{"compound": "K2BaOs4O12", "space_group": "#148", "method": "r²SCAN+rVV10", "cell volume per atom [Å3/atom]": 14.8}
{"compound": "NF3", "space_group": "Fd-3", "method": "r²SCAN+rVV10", "cell volume per atom [Å3/atom]": 16.2}
{"compound": "Rb2TaSbO6", "space_group": "Fm-3m", "method": "r2SCAN meta-GGA", "cell volume per atom [Å3/atom]": 13.0}
{"compound": "Zr3VBeB7", "space_group": "P3m1", "method": "r2SCAN meta-GGA", "mass density [g/cm³]": 5.74, "decomposition energy (negative if stable) [meV per atom]": 57, "cohesive energy [eV atom⁻¹]": 6.64, "density of states at the Fermi energy [per eV per atom]": 0.11}
{"compound": "Gd2O3", "space_group": "#167", "system": "temperature: 300", "method": "Boltzmann equation in PET-OMat, on a structure that the potential relaxed and DFT didn't", "coherence fraction κC/κL at 300 K (MLIP, BTE) [%]": 3.93, "Γ_4ph/Γ_total of heat-carrying modes (300 K, BTE, ML potential) [%]": 3.9, "cutoff MFP giving half of the total lattice thermal conductivity at 300 K by the BTE with a machine-learned force field [nm]": 69.8, "lattice thermal conductivity κa at 300 K (Boltzmann transport, ML potential) [W/(m·K)]": 8.66, "BTE-calculated LTC along the b axis at 300 K using a machine-learning force field (MLFF) [W/(m·K)]": 8.66, "c-axis lattice thermal conductivity at 300 K from the Boltzmann transport equation with a machine-learned potential [W/(m·K)]": 7.86, "experimental value": "Gd2O3 (Ia-3): thermal conductivity = 0.1 W/(cm K), or 10 W/(m K)"}
{"compound": "K2Cd6Te7", "space_group": "#102", "method": "r²SCAN+rVV10", "frequency of the lowest Γ-point optical mode [cm⁻¹]": 11, "highest vibrational frequency [cm⁻¹]": 203}
{"compound": "IrV3O9", "space_group": "#15", "method": "r²SCAN+U+rVV10", "computed VBM–CBM gap [eV]": 0.73}
{"compound": "La3Au3As4", "space_group": "#220", "method": "r2SCAN meta-GGA", "computed VBM–CBM gap [eV]": 0.79}